Calculated properties

Formula; Space group; System; Theory; Remark; Result
Si-doped Σ5 (210)[001] symmetric tilt grain boundary of bcc Mo; -; 1 solute atom per 0.89 nm²; GGA-PBEsol; the same calculation in r2SCAN missed its lab check; segregation energy from a substitutional site in bulk Mo (negative if bound) (most stable site) -1.27 eV
gas-phase elimination of the OAc⁻ anion from Ru(OAc)₃⁻ to leave Ru(OAc)₂; -; -; ωB97M-V//ωB97X-D3(BJ); not checked against measurements; dissociation energy at 0 K 2.13 eV
Sc/W co-substituted rutile TiO₂ (2 Sc and 1 W per 8 f.u., each replacing one Ti); -; lowest-energy ordering found, stress-free Imm2 structure, ideal rutile setting with a ≤ b, clamped single-domain response at 0 K; GGA-PBEsol; "the same calculation in r2SCAN+rVV10 missed its lab check; the cell is polar, so this may be a frozen ferroelectric's response; undoped rutile TiO2 comes out much too soft"; "mean static permittivity 86.0; static permittivity along a 64.5; static permittivity along b 64.5; static permittivity along c 129"
one Zn atom on free-standing monolayer h-BN with a 21.8° tilt boundary of pentagons and heptagons, with B-B bonds; -; where it lands from above; r²SCAN+rVV10; this method missed its lab check; height above the sheet's mid-plane 2.78 Å
3-layer WSe₂ with AbA CaC AcA stacking; -; sites labeled bottom to top, uppercase for anions and lowercase for cations; LDA; not checked against measurements; "valence band maximum relative to the vacuum above -5.105 eV; conduction band minimum relative to the vacuum above -4.027 eV"
GeSi3; P-4m2; interstitial Fe, an ordered alloy; HSE; "a lower state may be missing; less sure for a partly filled d or f shell; this method missed its lab check"; "transition level above valence band (+1/0) 0.67 eV; transition level below conduction band (+1/0) 0.25 eV"
Ag; Fm-3m; Si on Ag's site at the intrinsic stacking fault on (111), relative to its site in the bulk; r²SCAN (VASP); not checked against measurements; "site energy (1.2 Å from the fault's middle, in hexagonal stacking) -0.035 eV; site energy (3.6 Å from the fault's middle, in cubic stacking) -0.007 eV; site energy (5.9 Å from the fault's middle, in cubic stacking) -0.001 eV; site energy (10.7 Å from the fault's middle, in cubic stacking) 0.000 eV"
amorphous InGaZnO_x (In/Ga/Zn molar ratio 1/2/1); -; "Ga atom (bonded to 4 O; to 5 O without the defect; 2.27 Å from the defect) at an O vacancy (charge +2; the missing O was bonded to 2 Ga and 1 Zn; nearest metals Zn at 2.2 Å, Ga at 2.3 Å, Ga at 2.3 Å, Ga at 3.0 Å and Ga at 3.2 Å)"; r²SCAN; "not checked against measurements; a learned potential made the glass; without the cell's charged background, about 0.2 eV higher per unit of positive charge; with the core hole its sign may differ"; "initial-state Ga 1s binding-energy shift (relative to its element's mean in the defect-free film) 0.56 eV; initial-state Ga 1s binding-energy shift (relative to the same atom without the defect) 0.60 eV"
a (001) superlattice of perovskite SrTiO3 and CaZrO3; -; 1 and 1 cation planes in turn, stress-free, space group Pc; r²SCAN+rVV10; not checked against measurements; calculated band gap 3.24 eV
wurtzite GaN with Be on 4.17% of the cation sites and O on 4.17% of the anion sites; -; stress-free, one quasi-random Ga46Be2N46O2 cell; HSE; not checked against measurements; "lattice constant a 3.175 Å; lattice constant c 5.150 Å"
antipolar orthorhombic (Pbca) HfO2 with V on 3.12% of the cation sites and N on 1.56% of the anion sites; -; stress-free, one quasi-random Hf31VO63N cell; LDA; not checked against measurements; "shortest edge of the pseudocubic cell 4.938 Å; middle edge of the pseudocubic cell 4.993 Å; longest edge of the pseudocubic cell 5.169 Å"
Al₂Sc; Fd-3m, No. 227; Al_Sc center; r²SCAN; -; "relaxation volume (192-site supercell) -3.6 Å³; distance from the defect atom to the nearest Al atom 3.16 Å; Bader charge of the Al defect atom 0.00 e"